Calculations on defect complex of an oxygen vacancy and an added sulfur atom near the a-SiO₂/a-InGaZnO₄ heterointerface (model 2) (1.3 Å into the amorphous InGaZnO4 from interface 2) with HSE06 (remark: one site in one model; a metastable level; includes a wider rearrangement of the stack; its depth differs with its charge; this method missed its lab check) yield a (+3/+2) charge transition level above the a-InGaZnO₄ VBM of 1.14 eV.
Calculations on V_O–N complex near the a-Al₂O₃/a-InGaZnO₄ interface (1.6 Å into the amorphous InGaZnO4 from interface 2) with HSE06 (remark: one site in one model; a metastable level; the glass itself may hold the carrier; includes a wider rearrangement of the stack; an unsure charge correction; this method missed its lab check) yield a (+3/+2) charge transition level above the a-InGaZnO₄ VBM of 2.15 eV.